DFT results

compound  symmetry  functional  specific surface energy [J/m2]
LaIrGe$_{3}$(1 0 0) surface  No. 107  r²SCAN  1.1